Q: What does PBEsol give for Pd₃TeS₂ [R32] (remark: doubtful: the cell and its end members may not have kept one structure)?
A: The ΔE_mix vs. P63/mmc PdTe and P63/mmc PdS is 43.54 meV per atom.

Q: What does PBEsol give for Hf₃Co₂PtGe₃ [Amm2] (remark: doubtful: the cell and its end members may not have kept one structure)?
A: The ΔE_mix vs. P-62m HfPtGe and P-62m HfCoGe is -6.693 meV per atom.